{"formula": "amorphous indium-gallium oxide (2:1 In:Ga)", "case": "O atom (of a hydroxyl; neighbours In at 2.13 Å (which has 6 O), In at 2.29 Å (6 O), In at 2.31 Å (5 O); H at 0.989 Å; 0.99 Å from the defect) at interstitial H (charge +1; as a hydroxyl; nearest metals In at 2.3 Å, In at 2.6 Å, In at 2.7 Å, In at 2.7 Å and Ga at 3.0 Å)", "xc": "LAK on r2SCAN geometries", "remark": "such values missed their lab check; a learned potential made the glass; the sign means little, as η is near 1", "electric quadrupole coupling constant C_Q of the O-17 nucleus [MHz]": -4.57, "ηQ": 0.82}
{"formula": "Sr/Hf co-substituted wurtzite GaN with cation-site fractions of 8.33% Sr and 8.33% Hf", "case": "stress-free, one quasi-random Ga40Sr4Hf4N48 cell, uniform polarization reversal through the layered hexagonal structure", "xc": "DFT-r2SCAN", "remark": "not checked against measurements", "switching barrier Eb [meV per formula unit]": 390.6, "energy difference between the reversed and initial states at fixed dopant positions [meV per formula unit]": 20.1, "spontaneous polarisation along c, taken as half the switched charge [μC/cm²]": 122.7}
{"formula": "hydroxylated wurtzite ZnO(0001), with 5.6 bridging OH per nm²", "case": "ordered monolayer of the aminosilane C8H21NSi (O-H* + R-SiMe2(NMe2) → O-SiMe2R* + HNMe2, R = butyl)", "xc": "optB88-vdW on rev-vdW-DF2 geometries", "remark": "this kind of calculation missed its lab check; the polar slab has an unscreened field", "more stable of the coverages 2.22 and 2.77 by energy per molecule [molecules/nm²]": 2.77}
{"formula": "one F atom on free-standing graphene with a divacancy whose 4 rim atoms are replaced by N", "xc": "RPBE-D3(0) on r2SCAN+rVV10 geometries", "remark": "barely checked against measurements", "binding energy at the most stable site (relative to the free atom, positive if bound) [eV]": 1.75, "energy relative to ½ F2, at its deepest site [eV]": -0.77, "energy relative to an adatom on the pristine sheet, at its deepest site [eV]": -0.21}
{"formula": "reaction Mo(N(CH3)2)* → Mo(CH3NCH2)* + H* on Mo/Si-terminated tetragonal MoSi2(110)", "xc": "rev-vdW-DF2", "remark": "the barrier may be too low, as DFT didn't follow the whole path", "length of the breaking C-H bond in the transition state [Å]": 1.74, "magnitude of the imaginary frequency at the transition state in the rigid-slab approximation [cm-1]": 701, "transition-state net Bader charge of the adsorbate [e]": 0.10, "zero-point energy contribution to the forward activation barrier [eV]": -0.15}
{"formula": "a-InGaZnO4 obtained at a quenching rate of 3 K ps⁻¹", "case": "Zn atom (bonded to 3 O; to 4 O without the defect; 2.19 Å from the defect) at an O vacancy (charge +2; the missing O was bonded to 1 Ga and 2 Zn; nearest metals Zn at 2.2 Å, Ga at 2.7 Å, Zn at 2.8 Å, Zn at 3.0 Å and Ga at 3.5 Å)", "xc": "LAK on r2SCAN geometries", "remark": "such values missed their lab check; a learned potential made the glass; includes a lasting rearrangement of the glass", "C_Q(⁶⁷Zn) [MHz]": 49.3}
{"formula": "gaseous SbCl2(OSiMe3)", "case": "name: dichloro(trimethylsiloxo)antimony", "xc": "G0W0@ωB97X-D3(BJ)//ωB97X-D3(BJ)", "remark": "not checked against measurements", "binding energy of occupied level 8, counted from the highest, with levels of like energy grouped [eV]": 13.0, "binding energy of occupied level 9, counted from the highest, with levels of like energy grouped [eV]": 13.7, "binding energy of occupied level 10, counted from the highest, with levels of like energy grouped [eV]": 14.1, "binding energy of occupied level 11, counted from the highest, with levels of like energy grouped [eV]": 14.5, "binding energy of occupied level 12, counted from the highest, with levels of like energy grouped [eV]": 14.7, "binding energy of occupied level 13, counted from the highest, with levels of like energy grouped [eV]": 16.1}
{"formula": "alpha-Al2O3", "sg": "R-3c", "case": "interstitial Ir, charge 0, spin 1/2, about C1 symmetry, nucleus: Al with 4 O at 1.76 to 2.01 Å and 1 Ir at 2.18 Å, 2.18 Å from the atom with the most spin", "xc": "PBEsol on HSE06 geometries", "remark": "this charge is never the stable one; the isotropic part lacks core polarization", "isotropic component of the aluminum-27 hyperfine interaction [MHz]": -38.0, "axial part b of the aluminum-27 hyperfine interaction (A∥ = A_iso + 2b) [MHz]": -0.18}
{"formula": "amorphous In-Zn oxide (In:Zn = 1:5)", "case": "O atom (bonded to 1 In and 3 Zn; 3.22 Å from the defect) at an O vacancy holding one H (charge +1; as H on metal; the missing O was bonded to 4 Zn; nearest metals Zn at 1.9 Å, Zn at 2.0 Å, Zn at 2.1 Å, Zn at 3.1 Å and Zn at 3.1 Å)", "xc": "DFT-r2SCAN", "remark": "not checked against measurements; a learned potential made the glass; without the cell's charged background, about 0.2 eV higher per unit of positive charge; with the core hole its sign may differ", "initial-state chemical shift of the O 1s binding energy from its mean in the defect-free film [eV]": -0.27, "change in the atom's initial-state O 1s binding energy on introducing the defect [eV]": -0.21}
{"formula": "amorphous gallium-zinc oxide (1:1 Ga:Zn)", "case": "O atom (bonded to 3 Ga; 2.63 Å from the defect) at interstitial H (charge -1; as H on metal; nearest metals Ga at 1.5 Å, Zn at 2.1 Å, Ga at 2.7 Å, Zn at 2.9 Å and Ga at 3.1 Å)", "xc": "HSE06 on r2SCAN geometries", "remark": "such values missed their lab check; a learned potential made the glass; usually not the lowest form at this charge", "electric quadrupole coupling constant C_Q of the O-17 nucleus [MHz]": 5.24}
{"formula": "bare AlN(10-10) surface", "case": "F atom (bonded to C; F-C 1.36 Å; one of 3 alike) of intact adsorbed hexafluorobutadiene, coverage 1.08 per nm²", "xc": "HSE06 ΔSCF on r2SCAN+rVV10 geometries", "remark": "not checked against measurements; at best metastable, as a reacted form is lower", "F 1s core-level shift vs. the mean of the 3 F atoms bonded to C in gas-phase C4F6 [eV]": -2.95}
{"formula": "clean θ-TaN(0001) slab terminated in Ta", "case": "ordered monolayer of the carboxylic acid C5H10O2 (R-COOH → RCOO* + ½ H2, R = butyl), 5.38 molecules per nm², 2 per cell", "xc": "optB88-vdW on rev-vdW-DF2 geometries", "remark": "not checked against measurements; noisy by about 0.05 eV", "WF of the uncoated surface [eV]": 5.26}
{"formula": "V_O + F near the interface of a-HfO2 on a-SiO2", "case": "0.8 Å into the amorphous SiO2 from interface 1", "xc": "DFT-HSE06", "remark": "one site in one model; not checked against measurements", "energy of reaction for passivation, atoms referenced to F2 molecules, Fermi energy at midgap of a-HfO2 (negative = exothermic) [eV]": -4.13, "ΔE of the reaction defect + HF → passivated defect + 1/2 H2 at EF = midgap of amorphous HfO2 (ΔE < 0 exothermic) [eV]": -1.23}
{"formula": "single Ga atom on free-standing monolayer 1H-WSe2 with a V_WSe3 vacancy complex (one W and three neighbouring Se, cut from the upper face)", "xc": "rev-vdW-DF2 on r2SCAN+rVV10 geometries", "remark": "not checked against measurements; a trap on the path costs more to leave; from below, a trap on the path costs more to leave; leaving the opening costs more", "through-layer migration barrier for an atom landing on the upper face, relative to its landing site [eV]": 0.42, "through-sheet diffusion barrier from below, starting at the landing site [eV]": 0.33}
{"formula": "hydroxylated monoclinic ZrO2(001), with 7.5 bridging OH per nm²", "case": "C atom (in C9H24N3Zr; bonded to 2 H, N and C; one of 3 alike) of the adsorbed product of the step O-H* + Zr(NEtMe)4 → O-Zr(NEtMe)3* + HNEtMe, coverage 0.93 per nm²", "xc": "PBEsol ΔSCF on r2SCAN+rVV10 geometries", "remark": "not checked against measurements; the product may have lower forms", "C 1s core-level shift (CLS) vs. gas-phase TEMAZ C bonded to 2 H, N and C [eV]": -0.38}
{"formula": "Si vacancy near the interface of SiO2 on the polar faces of 4H-SiC (model 4)", "case": "1.3 Å into the 4H-SiC from interface 2, the C face, (000-1), of 4H-SiC against SiO2, at a site bonded to 4 C", "xc": "DFT-HSE06", "remark": "one site in one model; the defect moves or rebonds away from this site; this method missed its lab check", "disproportionation energy U_eff for 2 D^q → D^(q+1) + D^(q−1), q = -2 [eV]": 0.74, "disproportionation energy U_eff for 2 D^q → D^(q+1) + D^(q−1), q = -3 [eV]": 0.22}
{"formula": "Nb3Al", "sg": "Pm-3n, no. 223", "case": "freestanding 0.2 nm (100) film, 1 atomic layer, both faces Al/Nb-terminated", "xc": "DFT-r2SCAN", "remark": "magnetic here, unlike the bulk, perhaps spuriously; functionals differ widely on its moments; another spin state competes", "density of states at the Fermi level [states/(eV atom)]": 0.645}
{"formula": "amorphous GeSe2", "case": "one He atom, at one cell's bottleneck, centred 2.46 Å from the nearest atom of the undisturbed glass, closest contact He to Se 2.82 Å", "xc": "r2SCAN on r2SCAN+rVV10 geometries", "remark": "not checked against measurements; a learned potential made the glass", "ETS − E_gas for permeation (TS: highest point of the easiest path through the glass, gas: free-gas reference state) [eV]": 0.27, "migration energy Em (deepest site to the peak of the lowest-barrier path across the glass) [eV]": 0.27}
{"formula": "non-polar orthorhombic (Pbcn) HfO2 with Lu on 6.25% of the cation sites and compensating vacancies on 1.56% of the O sites", "case": "clamped to the polar phase's (001) plane at -2% biaxial strain, in its own lowest orientation, one quasi-random Hf30Lu2O63 cell", "xc": "HSE06 on r2SCAN+rVV10 geometries", "remark": "not checked against measurements", "highest occupied electronic level measured from that of the polar Pca2_1 film, with energies lined up at the anions [eV]": -0.35, "E_CBM − E_CBM(polar Pca21 film), aligned at the anions [eV]": -0.07}
{"formula": "cubic Y2O3", "sg": "Ia-3", "case": "Al on Y's site next to Si on Y's site, charge +1, on the Y site with 6 O at 2.28 Å and the Y site with 6 O at 2.25 to 2.33 Å", "xc": "DFT-r2SCAN", "Bader charge of one O atom 1.5 Å from the defect center [e]": -1.51, "Bader charge of one O atom 1.6 Å from the defect center [e]": -1.58, "mean net Bader charge of 2 oxygen atoms located 2.6 Å from the center of the defect (algebraically lower of 2 site types there) [e]": -1.60, "Bader charge on a single O atom at 2.6 Å from the defect centre, the higher of 2 distinct values there [e]": -1.54, "Bader charge of one Y atom 2.7 Å from the defect center [e]": 2.21, "Bader charge of one O atom 2.8 Å from the defect center [e]": -1.52}
{"formula": "a (001) superlattice of perovskite BaTiO3 and CaTiO3", "case": "1 and 1 cation planes in turn, stress-free, space group Aem2, pseudocubic axes a ≤ b", "xc": "DFT (LDA)", "remark": "not checked against measurements", "cell parameter a [Å]": 3.854, "lattice constant b [Å]": 3.967, "c [Å]": 3.849, "formula-unit volume [Å^3]": 58.83, "average bond angle at anions shared by neighboring octahedra [°]": 170.2}
{"formula": "rutile GeO2", "sg": "P42/mnm, no. 136", "case": "Ge vacancy, net spin 2 μB at charge 0 and 1 μB at charge -1", "xc": "DFT-HSE06", "remark": "the same atoms are lower as another defect; such barriers missed their lab check, and real ones can be far lower", "classical electron capture barrier at charge 0 from the configuration coordinate diagram [eV]": 0.09, "Marcus-theory energy barrier to electron capture, initial charge 0 [eV]": 0.16, "classical activation energy for hole capture at charge -1, from the CC diagram [eV]": 0.15, "nonradiative hole capture barrier in the Marcus approximation, charge state -1 before capture [eV]": 0.05}
{"formula": "bare β-Si3N4(10-10)", "case": "surface N atom (bonded to 2 Si, and to Si of the adsorbate; level with the adsorbate-free surface's top heavy atom) beside reacted SiMe3Cl (split into C3H9Si (on N) and Cl (on Si)), coverage 0.76 per nm²", "xc": "r2SCAN ΔSCF on r2SCAN+rVV10 geometries", "remark": "its lab check passed, but had no case like this; other products may be lower", "EB(N 1s) (adsorbate-free surface E_vac = 0, calibrated to one experimental line) [eV]": 402.92, "N 1s binding energy shift relative to the substrate peak [eV]": -0.59, "initial-state contribution to the N 1s core-level shift relative to the substrate peak [eV]": -0.61, "final-state contribution to the N 1s core-level shift relative to the substrate peak [eV]": 0.02}
{"formula": "amorphous indium-gallium oxide (1:1 In:Ga)", "case": "O atom (bonded to 1 In and 2 Ga; 2.85 Å from the defect) at an O vacancy (charge 0; the missing O was bonded to 3 In and 1 Ga; nearest metals Ga at 1.6 Å, In at 2.1 Å, In at 2.6 Å, In at 2.6 Å and Ga at 3.6 Å)", "xc": "HSE06 on r2SCAN geometries", "remark": "such values missed their lab check; a learned potential made the glass", "electric quadrupole coupling constant C_Q of the O-17 nucleus [MHz]": 6.43}